First-principles data

A-type lanthana, element: O, temperature: 1200, vacancies: 2; PET-MAD corrected by r2SCAN, by classical dynamics (remark: from a line fitted to a curved Arrhenius plot); O diffusion activation energy E<sub>a</sub> (2% of O sites vacant, MD with a DFT-corrected MLIP) 0.53 eV
tetragonal CaCu<sub>2</sub>O<sub>4</sub> (I4<sub>1</sub>/a); PET-MAD corrected by r2SCAN+U, by classical dynamics (remark: from a line fitted to a curved Arrhenius plot); O diffusion activation energy E<sub>a</sub> (2% of O sites vacant, MD with a DFT-corrected MLIP) 1.06 eV